Simulation summary

1. In2Ga4PSb5 (space group Pm), neutral antimony on the indium site (SbIn) (next to 1 P and 3 Sb), 24-atom cell, from the pure elements: PET-OMat-S (machine-learned potential) defect formation energy 1.15 eV
2. AlBN2 (space group R3m), neutral Al-on-B antisite, 28-atom cell, from the pure elements: DFT (LDA) (remark: doubtful: it includes the strain energy of another functional's geometry) defect formation energy -1.50 eV
3. Al2AsP (space group P3m1), neutral missing arsenic atom (VAs) (site 2 of 3), 48-atom cell, from the pure elements: DFT (LDA) (remark: doubtful) defect formation energy 3.73 eV
4. Nb (space group Im-3m), neutral C interstitial, 32-atom cell, from the pure elements: PET-OMat-S (machine-learned potential) defect formation energy -0.55 eV
5. ZrTiN2O (space group Cc), neutral titanium on the zirconium site (TiZr), 30-atom cell, from the pure elements: DFT (LDA) (remark: doubtful: it includes the strain energy of another functional's geometry) defect formation energy 1.36 eV
6. In5AlN6 (space group P3m1), neutral nitrogen interstitial (N_i), 36-atom cell, from the pure elements: DFT-PBE defect formation energy 2.01 eV
7. GeSi2N4 (space group Cc), neutral N vacancy (site 2 of 4), 28-atom cell, from the pure elements: DFT-PBEsol defect formation energy 3.41 eV
8. LaCuOS (space group P4/nmm), neutral missing lanthanum atom (VLa), 32-atom cell, from the pure elements: PBE+D3 (remark: doubtful: it includes the strain energy of another functional's geometry) defect formation energy 9.80 eV
9. InAl5N6 (space group R3), neutral N vacancy (site 4 of 4), 24-atom cell, from the pure elements: DFT-PBEsol defect formation energy 5.81 eV
10. WReO6 (space group P4/mmm), neutral missing rhenium atom (VRe), 32-atom cell, from the pure elements: DFT-PBE defect formation energy 12.59 eV
11. InAl4P3As2 (space group R3m), neutral aluminum on the phosphorus site (AlP) (next to 3 Al and 1 In), 40-atom cell, from the pure elements: DFT-PBE (remark: doubtful) defect formation energy 3.31 eV
12. Ge7Sn (space group P3m1), neutral missing germanium atom (VGe) (site 3 of 7), 32-atom cell, Ge-rich: PET-MAD-S 1.6 (machine-learned potential) defect formation energy 1.89 eV